LaAl₂ (space group Fd3̄m, No. 227), one extra La atom, Al-site kick-out, with the displaced Al kept in the cell by LAK + defect scattering theory (remark: not checked against measurements; less reliable, as a host atom has left its site) -> dρ_0/dc (c → 0) 83.9 μΩ cm per at.%
LiAl₃ (space group Pm3̄m, No. 221), one extra Al atom, Li-site kick-out, with the displaced Li kept in the cell by r2SCAN + defect scattering theory (remark: not checked against measurements; less reliable, as a host atom has left its site) -> dρ_0/dc (c → 0) 4.26 μΩ cm per at.%
AlCu (space group C2/m, No. 12), N at a vacancy of Cu near Cu on Al's site, replacing one 4i Al atom whose nearest neighbor is Cu at 2.50 Å, cell with β = 125° by LAK + defect scattering theory (remark: not checked against measurements) -> Δρ_0,avg/c in the dilute limit 26.3 μΩ cm per at.%
MoAl₅ (space group R3̄c, No. 167), complex formed by interstitial O and an Al-site vacancy, vacancy on the 12c Al site, in a hole beside the vacant site by PBEsol + defect scattering theory (remark: not checked against measurements) -> Δρ_0,avg/c in the dilute limit 28.1 μΩ cm per at.%
PdSi (space group Pnma, No. 62), complex formed by interstitial C and a Si-site vacancy by r2SCAN + defect scattering theory (remark: not checked against measurements; another form may be the real one; only metastable, as the same atoms are lower as a pair) -> Δρ_0,avg/c in the dilute limit 35.4 μΩ cm per at.%, a-axis residual resistivity per atomic percent in the dilute limit 26.6 μΩ cm per at.%, b-axis residual resistivity per atomic percent in the dilute limit 34.3 μΩ cm per at.%, residual resistivity increase per at.% of defects along [001], dilute limit 45.4 μΩ cm per at.%
TiSi₂ (space group Fddd, No. 70), one extra P atom, on the Si sublattice, displacing the host Si, axes ordered a < b < c by r2SCAN + defect scattering theory (remark: not checked against measurements; a host atom left its site as it relaxed; probably only metastable against splitting into two defects) -> Δρ_0,avg/c in the dilute limit 11.0 μΩ cm per at.%, a-axis residual resistivity per atomic percent in the dilute limit 9.33 μΩ cm per at.%, b-axis residual resistivity per atomic percent in the dilute limit 12.3 μΩ cm per at.%, residual resistivity increase per at.% of defects along [001], dilute limit 11.4 μΩ cm per at.%
Ti₅Si₃ (space group P6₃/mcm, No. 193), complex formed by interstitial Cl and a Ti-site vacancy, vacant Ti 6g position by PBEsol + defect scattering theory (remark: not checked against measurements; only the initial slope, as a whole at.% may add far less) -> Δρ_0,avg/c in the dilute limit 77.0 μΩ cm per at.%
TiAl₂ (space group Cmmm, No. 65), Cl at a vacancy of Ti near Ti on Al's site, replacing one 4j Al atom, with the a axis shorter than b by PBEsol + defect scattering theory (remark: not checked against measurements) -> Δρ_0,avg/c in the dilute limit 90.3 μΩ cm per at.%
Al₂Au (space group Fm3̄m, No. 225), complex formed by interstitial O and an Al-site vacancy by RPBE + defect scattering theory (remark: not checked against measurements; a host atom left its site as it relaxed; spin-orbit coupling would change it; only metastable, as the same atoms are lower as a pair) -> dρ_0/dc (c → 0) 17.3 μΩ cm per at.%
Al3Y (space group P63/mmc), interstitial N next to a vacancy of Y by PBEsol + defect scattering theory (remark: not checked against measurements; only metastable, as the same atoms are lower as a pair) -> Δρ_0,avg/c in the dilute limit 58.4 μΩ cm per at.%
LiAl (space group Fd-3m), interstitial C next to a vacancy of Li by PBEsol + defect scattering theory (remark: not checked against measurements; only metastable, as the same atoms are lower as a pair; another form has nearly the same energy) -> dρ_0/dc (c → 0) 115 μΩ cm per at.%